With PBEsol, we obtain for tetragonal Ga4NiZn (No. 140) a magnetic moment of 0.0 μB per atom.

Calculations on NiGe (P4/nmm) with r²SCAN, harmonic yield a minimum optical phonon frequency at q = 0 (r2SCAN, imaginary given as negative) of 126 1/cm, a highest optical phonon frequency at the Gamma point calculated with r2SCAN without LO/TO splitting of 287 1/cm, a softest cell-doubling zone-boundary phonon in r2SCAN (imaginary frequencies given as negative) of 67 1/cm, a r²SCAN minimum phonon frequency (negative if imaginary, otherwise set to 0) of 0 1/cm, an upper limit of the r2SCAN phonon spectrum of 289 1/cm and an avg. phonon freq. (DFT, r2SCAN) of 170 1/cm.

Calculations on the (131) surface of Y2GeAs (Cmcm) with r2SCAN yield a surface energy σ of 1.1 J/m².

Calculations on Mg2In2Se5 (P-3m1) with r²SCAN+rVV10 yield an atomic volume of 26 Å^3/atom.

With r2SCAN, we obtain for the tetragonal ordered YTe0.8Se0.2 (001) surface (No. 87) (remark: on (001), next to Y) a r2SCAN E_act for surface dissociation of CH4 (gas-phase initial state) of 1.234 eV, a r2SCAN activation energy for dissociation of adsorbed CH4 of 1.39 eV and a TS energy for CH4 bond scission calculated with the r2SCAN meta-GGA of 1.23 eV.

With r2SCAN, we obtain for the trigonal Ca7Cu16MgS16 (01-11) surface (No. 164) a surface energy σ of 0.4 J/m².

With DD-r²SCANH with spin-orbit coupling, we obtain for monoclinic AlNbO4 (No. 12) a difference between the lowest direct and fundamental band gaps (E_dir − Eg) in DD-r2SCANH of 0.24 eV.

With r2SCAN, we obtain for tetragonal Cd2Ge2K (No. 139) a G-modulus of 27 GPa and an E-modulus of 68 GPa.

Calculations on tetragonal CuErPt2 (No. 123) with r2SCAN (remark: 4f moments left out) yield a magnetic moment of 0.0 μB per atom.

Calculations on triclinic Cu7SnZn4 (No. 2) with r2SCAN yield a calculated E_gap of 0.0 eV.

With r2SCAN, we obtain for monoclinic N6ScY5 (No. 12) a theoretical density of 5.62 g/cm3, a ΔE vs. competing phases of 35 meV per atom and a cohesive energy of the solid of 6.41 eV atom⁻¹.

Calculations on the tetragonal InPb4Te5 (110) surface (No. 139) with r2SCAN yield an adsorption energy of intact H2O (r²SCAN) of -0.36 eV.